crystal & space group & functional & result & experiment \\
\hline
NbSnS2Se2 & P2/m & LDA & theoretical bandgap 0.00 eV & - \\
zinc-blende InP & F-43m & r2SCAN+SOC & theoretical minimum vertical band gap 0.851 eV & band gap 1.34 eV (zincblende, 298 K, direct) \\